Simulation summary

When perovskite SrHfO3 with 1 Ga for Hf and 1 Nb for Hf in 8 formula units (lowest arrangement found, stress-free, space group P-1, pseudocubic axes a ≤ b ≤ c, single domain at 0 K and fixed strain) is calculated with LDA (remark: not checked against measurements), the permittivity between fields of ±1 MV/cm (along c) is 33.8, the polarization induced by 1 MV/cm (along c) is 2.90 μC/cm² and the energy density stored at 1 MV/cm (along c) is 1.45 J/cm³.
We ran HSE06 on a vacancy of Sb beside a vacancy of Sb in free-standing monolayer antimonene (buckled honeycomb) (remark: such values missed their lab check) and found that its transition level above valence band (0/-1) is 1.68 eV, its transition level below conduction band (0/-1) is 0.12 eV and its transition level relative to the vacuum level (0/-1) is -3.57 eV.
We ran scalar-relativistic ωB97M-V on the isolated neutral B–Tc diatomic system (lowest state found, classical two-body scattering using the repulsive portion of V(R), COM collision energy) (remark: not checked against measurements) and found that its momentum-transfer cross section (at 100 eV) is 2.31 Å², its momentum-transfer cross section (at 300 eV) is 1.33 Å², its momentum-transfer cross section (at 1000 eV) is 0.610 Å² and its momentum-transfer cross section (at 3000 eV) is 0.263 Å².
When gaseous Rh(O)H2 (name: dihydridooxorhodium) is calculated with ωB97M-V without VV10//ωB97X-D3(BJ), the dipole moment is 2.95 D.